Simulation summary

When GeSi₂O₆ (No. 5) is calculated with DFT-PBE, the computed widest band gap in the vicinity of the Fermi level is 4.803 eV and the computed gap between the highest occupied and lowest unoccupied levels is 4.803 eV.

When Sn on the Bi site in SrMg₂Bi₂ (No. 164) (16.7% Sn-doped) is calculated with DFT-PBEsol, the computed widest band gap in the vicinity of the Fermi level is 0.555 eV and the computed gap between the highest occupied and lowest unoccupied levels is 0.000 eV.